Calculated properties

AlN (P63mc), basal 30° Shockley partial, Burgers vector 1/3⟨1-100⟩, line along ⟨11-20⟩, glide plane (0001), core structure: shuffle set, without the glide set's core column, dipole array with cores 14 Å apart by r2SCAN (remark: not checked against measurements) → length of the most compressed Al-N bond, N core 1.82 angstrom, longest Al–N bond length in the N dislocation core 1.94 angstrom